Q: What does r²SCAN ΔSCF give for a Ga atom (neighbours O at 1.81, 1.84, 1.87 and 1.89 Å; nearest metal Ga at 3.09 Å) in gallium zinc oxide (amorphous, 2 Ga per 1 Zn) (no defects, quench #7) (remark: not checked against measurements; a learned potential made the glass)?
A: The XPS chemical shift ΔEb of the Ga 2p level relative to its mean in the defect-free film is 0.03 eV.

Task: estimate the PBEsol result for W_3/hydroxylated α-Al2O3(0001) with 15.3 μ-OH per nm² (putative global minimum, unreacted with the surface) (remark: the same calculation in r2SCAN+rVV10 missed its lab check; the intact adatom is only metastable; rests on an intact structure that is metastable against reacting with the surface).
Answer: energy per atom to break the cluster up completely into isolated adatoms on the surface 3.32 eV

Task: estimate the DD-r²SCAN result for a substitutional gold atom in cubic diamond (C) (total magnetic moment 2 μB for q = -1 and 1 μB for q = -2).
Answer: configuration coordinate displacement ΔQ for the -1/-2 transition 1.23 amu^½ Å and largest atomic displacement between the -1 and -2 charge states 0.08 angstrom

Task: estimate the HSE06 result for Al on In's site next to Mo on In's site in bixbyite In2O3 (Ia-3) (charge +2, spin 1/2, on the In site with 6 O at a mean 2.18 Å and the In site with 6 O at a mean 2.19 Å, about C1 symmetry, nucleus: O with 1 Mo at 1.94 Å and 3 In at 2.28 to 2.38 Å, 1.94 Å from the atom with the most spin).
Answer: ¹⁷O HFC principal value Aii (lowest in magnitude) 4.88 MHz, principal component of A(¹⁷O) with the second-largest magnitude 6.78 MHz, largest-magnitude principal value of the ¹⁷O hyperfine tensor -17.0 MHz and core-polarization contribution to the ¹⁷O isotropic hyperfine coupling constant 3.77 MHz

Task: estimate the PBEsol on r²SCAN geometries result for V migration by the vacancy mechanism in Ru2Al3 (I4/mmm) (on Al's site, paired with a vacancy of Al) (remark: not checked against measurements).
Answer: Eb(solute–vacancy), with Eb > 0 for attraction 0.26 eV

Q: What does r2SCAN give for a free-standing 0.8 nm diameter [110] nanowire of HfN (Fm-3m) (14 atoms per repeat, as Hf7N7) (remark: not checked against measurements; magnetic here, unlike the bulk, perhaps spuriously)?
A: The energy ΔE above the bulk crystalline phase (T = 0 K) is 0.919 eV/atom and the excess energy per unit nominal surface area at 0 K is 2.57 J m⁻².

Q: What does PBEsol on HSE06 geometries give for Ca on Hf's site next to Zr on Hf's site in monoclinic HfO2 (P21/c) (charge -1, spin 1/2, about C1 symmetry, nucleus: Zr with 7 O at 1.95 to 2.30 Å, part of the defect, 3.83 Å from the atom with the most spin) (remark: this charge is never the stable one; the isotropic part lacks core polarization)?
A: The Zr-91 spin-dipolar hyperfine constant A_dip (A∥ = A_iso + 2A_dip) is -0.07 MHz.

Task: estimate the G0W0@ωB97X-D3(BJ)//ωB97X-D3(BJ) result for gaseous HfOI2 (name: diiodooxohafnium) (remark: not checked against measurements).
Answer: EB of occupied level 7 (numbered from the HOMO, degenerate levels grouped) 12.2 eV, EB of occupied level 8 (numbered from the HOMO, degenerate levels grouped) 21.1 eV and EB of occupied level 9 (numbered from the HOMO, degenerate levels grouped) 26.8 eV

Q: What does RPBE ΔSCF on r²SCAN+rVV10 geometries give for an O atom (bonded to 3 Al of the surface) of the adsorbed product of the step OMe* → O* + CH3* (earlier: OMe is adsorbed alone) on Al(111) (clean surface) (coverage 0.91 × 10¹⁴ cm⁻²) (remark: its lab check passed, but had no case like this; the product may have lower forms)?
A: The O 1s binding energy (referenced to the Fermi level, calibrated to one measured line) is 530.87 eV.

Q: What does HSE06 on r²SCAN geometries give for a Zn atom (bonded to 4 O; 3.22 Å from the defect) at interstitial H (charge +1; as a hydroxyl; nearest metals Zn at 2.4 Å, Zn at 2.4 Å, Zn at 2.5 Å, In at 2.8 Å and Ga at 2.8 Å) in a-InGaZnO (In:Ga:Zn = 1:3:6) (remark: such values missed their lab check; a learned potential made the glass; includes a lasting rearrangement of the glass)?
A: The nuclear quadrupole coupling constant C_Q of ⁶⁷Zn is -23.2 MHz.

Q: What does ωB97M-V/SMD//B3LYP-D4 give for the aqueous cleavage of the Si-Si bond of Si(SiH3)F2-SiH3 (a cluster model of silicon) by F⁻ (2 further explicit waters, etchant at 1 mol/L, associative path) (remark: this method missed its lab check; the change with temperature is unreliable)?
A: The ΔG‡ at 80 °C (maximum rise in G from the reactants or any prior minimum) is 58.4 kJ mol⁻¹ and the log₁₀(k_TST/s⁻¹) per bond (80 °C, [etchant] = 1 M) is 4.2.

Q: What does RPBE on rescaled r²SCAN geometries give for an added boron atom in amorphous Ta4N5 (mean over sampled cells, zero-point vibrations neglected) (remark: not checked against measurements; the chain of hops may not join up in DFT; for H in metallic glasses such barriers are mostly above the measured ones; a learned potential made the glass)?
A: The permeation activation energy of boron per atom, relative to α-rhombohedral B is 2.34 eV.

Q: What does RPBE//rev-vdW-DF2 give for adsorbed H atom on H-precovered Rh(211), precoverage 10.1 × 10¹⁴ cm⁻² (supercell area of 1.78 nm²) (remark: the same calculation in rev-vdW-DF2 missed its lab check on clean surfaces)?
A: The formation energy with H2(g) as the reference state is -0.25 eV.

Q: What does r2SCAN give for a Zn atom (bonded to 4 O; 3.17 Å from the defect) at an O vacancy with one H 2.6 Å away (charge -1; as H on metal; the missing O was bonded to 3 In and 1 Zn; the metals nearest to the vacant site are In at 1.8 Å, Zn at 2.3 Å, In at 2.3 Å, In at 2.6 Å and Zn at 2.8 Å) in amorphous In-Ga-Zn oxide (In:Ga:Zn = 2:1:3) (remark: not checked against measurements; a learned potential made the glass; it may ionize in a larger cell; metals trap two of the electrons, and in HSE06 such forms are almost never as stable as charge +1; without the cell's charged background, about 0.2 eV higher per unit of positive charge; with the core hole its sign may differ)?
A: The initial-state Zn 1s core-level binding energy shift relative to the Zn average in the defect-free film is 0.13 eV and the initial-state zinc 1s core-electron binding energy minus that of the same atom without the defect is 0.26 eV.

Task: estimate the LDA result for a perovskite cell of 8 SrTiO3 units with co-substitution of 4 Sr by Nd and 4 Ti by Al (one SQS cell, fully relaxed to zero stress, Cc symmetry, pseudocubic axes with a ≤ b ≤ c, single domain at 0 K, constant strain) (remark: the same calculation in r2SCAN+rVV10 missed its lab check; omits the quantum motion that keeps real SrTiO3 non-polar).
Answer: secant permittivity along a between ±1 MV/cm 38.4, a-axis polarisation induced by a field of 1 MV/cm in the less polarisable sense 3.31 μC cm⁻², stored energy density at 1 MV/cm along a (stiffer field polarity) 1.64 J/cm³, P(1 MV/cm) − P(0) along a in the softer sense 3.31 μC cm⁻² and stored energy density ∫E dP from 0 to 1 MV/cm along a, in the softer sense 1.65 J/cm³

Task: estimate the PBEsol (partly with r²SCAN force constants) + T-matrix and Boltzmann transport result for niobium at the silicon position in 4H-SiC (4H structure, k site of the Si sublattice, defect charge -1, 2 unpaired spins, 1E20 defects/cm3, scattering by free electrons and holes omitted) (remark: the same calculation in r2SCAN missed its lab check on dopants that give free carriers; the defect's scattering is probably a little low; leaves out scattering by the defect's spin or reorientation; rough, as its electronic state depends on the k-points; sensitive to a small gap between the defect's levels).
Answer: in-plane (⊥ c) lattice thermal conductivity at 300 K 157 W/(m K) and lattice thermal conductivity along the c axis at 300 K 138 W/(m K)